First-principles data

crystal, symmetry, system, theory, "distance from the Cr atom to its nearest neighbour, P (charge -2) [Å]", displacement of the Cr atom from the lattice site (charge -2) [Å]
Ga₃AlP₄, No. 215, "Cr-on-Ga substitution (CrGa), atomically ordered alloy", DD-RSH-CAM, 2.42, 0.00